DFT results

r2SCAN+rVV10 gives a film of tetragonal CdSnAs2(100) on cubic CdS(100), lattice match 2 (remark: not checked against measurements) a valence band lineup (CdSnAs2 measured from CdS) of 0.89 eV and a conduction band lineup (CdSnAs2 measured from CdS) of -0.62 eV.
r2SCAN+rVV10 predicts that a rhombohedral CaPdF6(01-12)/hexagonal WS2(0001) junction has a work per unit area to separate the interface into two free surfaces of 0.26 J/m², a shortest interfacial contact distance of 2.78 Å and an interfacial dipole shift of 0.89 eV.
DFT (r2SCAN) gives In substituting for Si at the MoSi2(001)/Si(110) interface (1.59 × 10¹⁴ atoms per square centimeter) (remark: an idealized interface; this method failed its lab check) a change in electron barrier height upon doping of 0.02 eV.
dielectric-dependent PBE0 gives the SiO0.8N0.8–3C-SiC interface (remark: a learned potential made the glass; this method failed its lab check) a calculated gate dielectric bandgap of 6.428 eV.
DFT (r2SCAN) predicts that the Hf0.8Y0.2O1.16N0.5–WSe2 monolayer interface (remark: a learned potential made the glass; this method failed its lab check) has an insulator density of 8.678 g/cm³ and an insulator's high-frequency relative permittivity ε∞ of 4.968.
a dielectric-dependent hybrid with spin–orbit coupling predicts that the interface of PbHfO3 with Ba0.5Sr0.5Sn0.5Ti0.5O3, pseudomorphic on PbHfO3(001) has a valence band lineup (PbHfO3 measured from Ba0.5Sr0.5Sn0.5Ti0.5O3) of 0.857 eV, a calculated band gap Eg of PbHfO3 of 3.484 eV and a calculated band gap Eg of Ba0.5Sr0.5Sn0.5Ti0.5O3 of 4.789 eV.
DFT (r2SCAN) predicts that interfacial B impurity on an silicon lattice site, TiC(111) on 4H-SiC(0001) (0.76 × 10¹⁴ atoms per square centimeter) (remark: an idealized interface; this method failed its lab check on Si and Ge) has a change in electron barrier height upon doping of -0.09 eV.
r2SCAN+rVV10 gives a C15 MgCu2(100)/tetragonal Ca4As2O(001) junction a shortest interfacial contact distance of 2.43 Å and an interfacial dipole shift of 1.58 eV.